Simulation summary

Within hybrid DFT (HSE06), a complex of an oxygen self-interstitial and niobium replacing hafnium (O_{i}–Nb_{Hf}) in m-hafnium oxide (charge 0, spin 1/2, about C1 symmetry, nucleus: Hf with 8 O at 2.06 to 2.34 Å, 2.11 Å from the atom with the most spin) (remark: this charge is never the stable one; the isotropic part lacks core polarization) is found to have a ¹⁷⁷Hf isotropic hyperfine parameter a_iso of -27.0 MHz and an axial part (A∥ − A_iso)/2 of the ¹⁷⁷Hf hyperfine tensor of -0.61 MHz.